Simulation summary

tetragonal Ga2CS [I-42d, tetragonal] (-3.6% biaxial strain in the (100) plane) was studied in DFT-PBEsol (remark: without LO-TO splitting), where its top zone-centre optical mode equals 720 1/cm.
Within DFT-HSE06, Cu2ZnSnS4 [I-4] (+3% uniaxial strain along [001]) is found to have a theoretical min. direct gap of 1.414 eV, an E_strained − E_unstrained of 3.055 meV atom⁻¹ and a σ (uniaxial, tension positive) of 1.663 GPa.